[r²SCAN+rVV10] CsRe3Se4Br2 (space group P2_1/c): me* (DOS) = 2.4 m₀, Nc at 300 K = 9.3e+19 cm^-3, energy distance from the lowest conduction band to the next = 0.00 eV, effective hole mass = 3.3 m₀, valence band DOS mass = 7.8 m₀, effective valence band density of states (300 K) = 5.5e+20 cm^-3
[r2SCAN] Sr3PdCu (space group P2_1/m): Fermi-level density of states = 0.59 per eV per atom
[r²SCAN+rVV10] Cs2PaI4Cl2 (space group C2/m): modulus of the Pa atomic spin moment with SO coupling = 0.86 μB, total spin mag. moment incl. SO coupling = 0.94 μB per formula unit
[r²SCAN+rVV10] C15H15ClCuN3 (space group Cmc2_1): E above hull = 208 meV per atom, atomization energy per atom = 4.91 eV atom⁻¹, density ρ = 1.44 g/cm³
[r2SCAN] MgHfAuZn (space group F-43m): Fermi-level density of states = 0.36 per eV per atom
[r²SCAN+rVV10 shifted to the HSE06 gap] KAsP2S6 (space group P2_1): refractive index at 589 nm for light polarized along b = 2.42, 589 nm refractive index along an indicatrix axis inclined at 37° to a = 2.46, index of refraction at 589 nm for light polarized 40° from the c-axis = 2.69
[r2SCAN] Rb2BiSbO4 (space group C2): valence-band hole effective mass at an angle of 13° to c = 1.0 m₀, b-axis hole effective mass = 5.3 m₀, hole effective mass at 13 degrees from the direction perpendicular to the bc plane = 9.3 m₀
[r2SCAN] Zr2Ti4Zn3N3 (space group C2/c): shortest Ti–N distance = 2.04 angstrom, shortest Zr–N distance = 2.31 angstrom, Zn–Zn nearest-neighbor distance = 2.65 angstrom
[r²SCAN+rVV10] SrSn4Se5 (space group Immm): electron effective mass along the b axis = 0.082 m₀, electron effective mass me* along the a direction = 0.44 m₀, electron mass parallel to the c-axis = 0.44 m₀
[r2SCAN] MoZn5 (space group Cmmm): Fermi-level density of states = 0.36 per eV per atom
[HSE06] KOsONCl5 (space group P2_1/m): computed energy gap = 2.03 eV
[r²SCAN+rVV10] Rb2Pm2NpS6 (space group C2/m): mean atomic volume = 30.6 Å3/atom